Crystal; Symmetry; System; Theory; Remark; Result
GePbPt₂Sr; P4/nmm, tetragonal; -; DFT-r2SCAN; -; "density 11.34 g/cm³; mean distance to the nearest neighbour 2.726 Å; lattice constant a 4.581 Å; lattice constant c 10.57 Å; mean distance from the Pb site to its 4 nearest neighbours 2.888 Å"
CoNiP₂Sr; F222, orthorhombic; chemically ordered, F222; DFT-r2SCAN; -; magnetic moment 0.2 μB/atom
Al₂AsIn₃P₄; R3m, rhombohedral; -; LAK; doubtful: it includes the strain energy of another functional's geometry; formation energy -0.5 eV/atom
Nb2Co7; C2/m; -; DFT-r2SCAN; doubtful; volume 12 Å³/atom
Y2ScInN4; Pmm2; -; DFT-PBEsol; -; volume 13 Å³/atom
Al₆CoGe₂; P6̄, hexagonal; -; DFT-r2SCAN; -; "lattice constant a 6.689 Å; lattice constant c 3.783 Å; density 4.147 g/cm³; mean distance to the nearest neighbour 2.446 Å; shortest distance from Co to its first shell of neighbours 2.346 Å; longest distance from Co to its first shell of neighbours 2.491 Å"
C26H12Se8; P-1; -; HSE12; -; electron effective mass 2.83 m_e
Ti4VSn3; I4/mmm; -; DFT-r2SCAN; -; "elastic constant C13 75.33 GPa; elastic constant C33 159.6 GPa; elastic constant C44 70.70 GPa; largest spin moment on one atom 1.490 μB; Poisson's ratio (Hill average) 0.316"
Ge2TeS3; C2; +0.5% uniaxial strain along [010]; revTPSS; doubtful; hole mass (harmonic mean over directions) 0.723 m_e
WCu8; I4/mmm; -; vdW-DF3-opt1; doubtful: it includes the strain energy of another functional's geometry; formation energy 0.2 eV/atom
Ag₂SbSe₄Sn; P2/m, monoclinic; -; LDA (VWN); -; density of states within about 0.2 eV of the Fermi level 0.229 states/eV per atom
MoTiV₄; F4̄3m, cubic; -; DFT-r2SCAN; -; volume 14 Å³/atom
AgMnSe₄SnZn; C2, monoclinic; ↑↑ spin arrangement; HISS; -; magnetic moment 0.5 μB/atom
Cs2MgSnTe4; I-42m; -; r2SCAN-L; -; electron effective mass 0.57 m_e
indium sulfide; Cc, monoclinic; uniaxial ε_[010] = -4.5%, ε⊥ = 0; PBEsol+D3; -; hole mass (harmonic mean over directions) 0.949 m_e
O₅Ti₄; I4/m, tetragonal; -; PBEsol+U; -; density of states within about 0.2 eV of the Fermi level 0.397 states/eV per atom
Se₂Te₄V₃; P3m1, trigonal; in the Mo₃Se₂Te₄ lattice; HSE06+D3(BJ); -; magnetic moment 0.4 μB/atom
Sr2ZrTiO6; P21/c; -; DFT-r2SCAN; -; "density 5.259 g/cm³; mean distance to the nearest neighbour 2.100 Å; lattice constant a 5.692 Å; lattice constant b 5.679 Å; lattice constant c 9.824 Å; β of the conventional cell 125.3 °"
N₃NbTa₂; P6̄, hexagonal; biaxially strained by -1.5% in the (0001) plane; DFT-r2SCAN; -; "density of states within about 0.2 eV of the Fermi level 0.092 states/eV per atom; energy relative to the unstrained cell 11.53 meV/atom; mean in-plane stress, positive in tension -10.73 GPa"
K2NaLiPbO4; Cm; -; HLE16; doubtful; hole mass (harmonic mean over directions) 5.403 m_e
Pb₄SSeTe₂; I4̄, tetragonal; -; DFT-r2SCAN; doubtful; hole mass (harmonic mean over directions) 0.555 m_e
Au₂LuSn; Fm3̄m, cubic; -; BEEF-vdW; doubtful: it includes the strain energy of another functional's geometry; formation energy -0.5 eV/atom
As₄BaCaMg₄; Cmme, orthorhombic; -; DFT-HSE06; -; calculated band gap 1.0 eV
Fe₆Ge₄Zr; R3̄m, rhombohedral; ↑↑ spin arrangement; DFT-PBEsol; -; magnetic moment 0.9 μB/atom
Al₃Ga₃N₂P₄; P3m1, trigonal; biaxially strained by -2.4% in the (112̄0) plane; DFT-PBEsol; -; volume 16 Å³/atom
Ti2InSi; P4/mmm; on the lattice of Ti2InGa; DFT (LDA); -; "density of states within about 0.2 eV of the Fermi level 0.642 states/eV per atom; mean Fermi velocity 3.173 10⁵ m/s"
CaCdGe2As4; P1; -; DFT-r2SCAN; -; volume 25 Å³/atom
CoPtRu₆Si₈; Pm, monoclinic; -; MACE-MPA-0 (machine-learned potential); -; lowest optical phonon at the zone centre (negative if imaginary) 75.40 cm⁻¹
MgO₈P₂Sn; C2/m, monoclinic; biaxially strained by +1% in the (010) plane; DFT-r2SCAN; -; "longest distance from Mg to its first shell of neighbours 2.219 Å; strain normal to the (010) plane -0.443 %"
B2 iron rhodium; -; -; PET-OMat-S (machine-learned potential); without LO-TO splitting; highest zone-center phonon 191 cm-1
B₂BiCaO₇Sb; R3, rhombohedral; -; DFT-PBEsol; doubtful; hole mass (harmonic mean over directions) 3.006 m_e
RuCoNiSi6; Imm2; -; r2SCAN+rVV10; -; density of states within about 0.2 eV of the Fermi level 0.310 states/eV per atom